DFT results

Formula; Symmetry; Theory; Result
LuSi2TaO8; I-4m2; DFT-PBEsol; "G_VRH 103.9 GPa; Hill-averaged Young's modulus 269.6 GPa; elastic stiffness coefficient c11 418.0 GPa; elastic stiffness coefficient c12 64.04 GPa; elastic stiffness coefficient c13 141.9 GPa"
Sr2PbTiO6; P4mm; DFT-PBEsol; "G_VRH 35.41 GPa; Hill-averaged Young's modulus 92.35 GPa; elastic stiffness coefficient c11 194.1 GPa; elastic stiffness coefficient c12 98.66 GPa; elastic stiffness coefficient c13 78.84 GPa"
ordered Sn0.5Si0.5O2; Cmmm; LDA+U; "G_VRH 125.1 GPa; Hill-averaged Young's modulus 321.3 GPa; Poisson's ratio (Hill) 0.284; longitudinal wave velocity of the polycrystalline aggregate 8.371 km/s; S-wave velocity of the polycrystalline material 4.596 km/s"
PtNi3Ge4; Pm; PET-OMat-S (machine-learned potential); "G_VRH 47.45 GPa; Hill-averaged Young's modulus 127.1 GPa"